Simulation summary

formula, system, functional, remark, result
interstitial H near the interface of Si3N4 on Si(111), "4.1 Å into the Si from interface 2, bonded to 2 Si at charge +1, bonded to 1 Si at charge -1", HISS, one site in one model; its depth differs with its charge; the same calculation in HSE06 missed its lab check, effective correlation energy U for defect charge q = 0 0.17 eV
interstitial O near the interface of amorphous ZrO2 on amorphous Al2O3, "2.6 Å into the amorphous Al2O3 from interface 2, bonded to 2 Al + 1 O at charge +2, bonded to 3 Al at charge -2", HISS, one site in one model; the defect moves or rebonds away from this site; its depth differs with its charge; the same calculation in HSE06 missed its lab check, effective correlation energy U for defect charge q = 0 1.51 eV
a Ge vacancy near the interface of HfO2 on Ge(001), "4.7 Å into the Ge from interface 1, the upper (001) face of Ge against HfO2, at a site bonded to 4 Ge", HISS, one site in one model; the same calculation in HSE06 missed its lab check, effective correlation energy U for defect charge q = +1 0.21 eV
interstitial O near the interface of Al2O3 on cation-terminated In0.5Ga0.5As(001), "0.7 Å into the In0.5Ga0.5As from interface 2, the lower cation-terminated (001) face of In0.5Ga0.5As against Al2O3, bonded to 1 As + 1 In at charge +2, bonded to 1 Al + 1 Ga + 1 In at charge -2", TASK, one site in one model; the same calculation in HSE06 missed its lab check, effective correlation energy U for defect charge q = +1 0.20 eV
V_O near the orthorhombic HfO2(100)/amorphous SiO2 interface, "distance into orthorhombic HfO2 from interface 2: 5.7 Å, site with 3 Hf bonds", TASK, one site in one model; a nearby site is lower; a lower state of another sort isn't counted; the same calculation in HSE06 missed its lab check, effective correlation energy U for defect charge q = +1 0.44 eV
Ge vacancy near the SiO2/Si0.5Ge0.5(001) interface (Si0.5Ge0.5 strained to Si), "9.0 Å into Si0.5Ge0.5 from interface no. 2, site having 2 Ge and 2 Si atoms as bonding partners", r2SCAN meta-GGA, one site in one model; a nearby site is lower; a lower state of another sort isn't counted; not converged with the cell's size; the same calculation in HSE06 missed its lab check, effective correlation energy U for defect charge q = 0 0.35 eV; effective correlation energy U for defect charge q = -1 0.27 eV
Si vacancy near the Al2O3/Si(001) interface, "interface 1: upper (001) face of Si next to Al2O3, distance into Si: 8.6 Å, site coordination: 4 Si", TASK, one site in one model; a nearby site is lower; a lower state of another sort isn't counted; the same calculation in HSE06 missed its lab check, effective correlation energy U for defect charge q = +1 0.50 eV
substitutional Al on an Hf site near the amorphous HfO2/amorphous Al2O3 interface, "z = 1.1 Å into a-HfO2 (z = 0 at interface 2), bonding neighbors: 6 O", TASK, one site in one model; includes a wider rearrangement of the stack; involves a charge at which the stack's own anions bond to each other; not converged with the cell's size; the same calculation in HSE06 missed its lab check, effective correlation energy U for defect charge q = 0 0.53 eV